Simulation summary

[r2SCAN on HSE06 geometries] magnesium oxide, boron–sodium defect pair (B_{Mg}–Na_{Mg}), charge +1, spin 1/2, about C1 symmetry, nucleus: O with 4 Mg at 2.02 to 2.15 Å and 1 Na at 2.27 Å, with the most spin: ¹⁷O quadrupolar coupling constant CQ = -12.2 MHz, atomic spin population (Voronoi partitioning) = 0.647 electrons
[r2SCAN+rVV10] a-SiO2 with 4.1 OH/nm², reaction O-H* + O-POCl2* → (O)2POCl* + HCl (later ligand exchange; following O-H* + POCl3 → O-POCl2* + HCl; the grafted P is bonded to one O of the surface), surface cell area 1.45 nm² (remark: one patch of a glass that a learned potential made): d(H–Cl) at the TS (bond formed) = 2.11 Å, d(P–O) at the TS (bond formed) = 1.83 Å, d(H–O) at the TS (bond formed) = 1.38 Å, transition-state interatomic distance of the O–H bond broken in the reaction, smaller of two values = 0.99 Å, TS bond length of the longer of the two O–H bonds that are cleaved = 1.08 Å, TS bond length of the P–Cl bond that is cleaved = 2.32 Å